Simulation summary

When the reaction Si(nPr)Cl3 → Si(nPr)Cl2* + Cl* (Si(nPr)Cl3 = trichloro(propyl)silane) on amorphous HfO$_2$ with 6.7 OH/nm² (in-plane cell area 1.19 nm², pressure of the gas 10 Pa) is calculated with transition-state theory on rev-vdW-DF2//r²SCAN+rVV10 (remark: this method missed its lab check on sticking probabilities; a lower path may exist; includes a rearrangement of the surface; one patch of a glass that a learned potential made; other bonds change too; the product can fall back, so it assumes a further step that takes 1 s; with estimated vibrations), the log10 of the net rate per site in s⁻¹ at 150 °C, ignoring competing reactions is 0.3, the log10 of the net rate per site in s⁻¹ at 250 °C, ignoring competing reactions is -2.2, the log10 of the net rate per site in s⁻¹ at 350 °C, ignoring competing reactions is -4.2 and the log10 of the net rate per site in s⁻¹ at 450 °C, ignoring competing reactions is -5.7.